MnPdNi₄ (F4̄3m), ferromagnetic alignment; BEEF-vdW; magnetic moment: 1.1 μB/atom